First-principles data

When a Si self-interstitial in 4H-silicon carbide (#186) (4H polytype, charge +3, spin 1/2, about C3v symmetry, nucleus: C with 4 Si at 1.88 to 1.90 Å, 4.47 Å from the atom with the most spin) is calculated with HSE06 (remark: this charge is never the stable one), the smallest-magnitude principal value of the ¹³C hyperfine tensor is 5.54 MHz, the middle principal component of the carbon-13 HFC tensor (ordered by magnitude) is 5.54 MHz, the ¹³C hyperfine tensor eigenvalue with the largest absolute value is 6.51 MHz and the core spin-polarisation contribution to the ¹³C Fermi contact term is 0.09 MHz.